crystal, space group, case, functional, result
RbAu4Ga6, "P-6m2, hexagonal", -, r2SCAN, density of electronic states g(E) within roughly 0.4 eV on either side of the Fermi level 0.294 states/eV per atom
HfWN2, "P-6, hexagonal", -, LAK, density of electronic states g(E) within roughly 0.4 eV on either side of the Fermi level 0.143 states/eV per atom
ordered TiSi0.625Ge0.375, "Pm, monoclinic", "+2% biaxial strain parallel to (001), zero out-of-plane strain", PBEsol, density of electronic states g(E) within roughly 0.4 eV on either side of the Fermi level 0.624 states/eV per atom; mean in-plane stress (negative in compression) 6.222 GPa
CrMnV2O7, "C2, monoclinic", -, PBEsol, density of electronic states g(E) within roughly 0.4 eV on either side of the Fermi level 0.255 states/eV per atom; DOS spin polarization near EF 84.81 %; maximum atom-resolved spin moment 3.650 μB